Crystal	Space group	System	Functional	D(E) averaged from about 0.4 eV below to about 0.4 eV above EF [states/eV per atom]
HfPdIn	P31m	Sn substituting for In, 1 in 9	rev-vdW-DF2	0.482